Simulation summary

With harmonic transition-state theory on RPBE//rev-vdW-DF2, we obtain for cyclo[C(CHCH3)CHCHCHCHCH]* → cyclo[C(CHCH2)CHCHCHCHCH]* + H* on Mo(110) a log₁₀ of the forward rate constant kf (s⁻¹) at 200 °C of 9.8, a log₁₀ of the forward rate constant kf (s⁻¹) at 300 °C of 10.3, a log₁₀ of the forward rate constant kf (s⁻¹) at 400 °C of 10.7 and a log10 of the site-normalized backward rate constant in s⁻¹ at unit coverages, 300 °C of 4.5.
With harmonic transition-state theory on r²SCAN+rVV10//rev-vdW-DF2, we obtain for CH3C(O)2CHC(CH)O(ads) → CH3C(O)2CC(CH)O(ads) + H(ads) on the Ru(10-15) surface (remark: the same calculation in rev-vdW-DF2 missed its lab check on barriers) a log₁₀ of the forward rate constant kf (s⁻¹) at 200 °C of 9.0, a log₁₀ of the forward rate constant kf (s⁻¹) at 300 °C of 9.8, a log₁₀ of the forward rate constant kf (s⁻¹) at 400 °C of 10.3 and a log10 of the site-normalized backward rate constant in s⁻¹ at unit coverages, 300 °C of 5.3.